Simulation summary

Crystal  Symmetry  Functional  Average DOS within approximately ±0.2 eV of the Fermi level [states/eV per atom]
P1 Te2 Ti2  R-3m  rev-vdW-DF2  0.463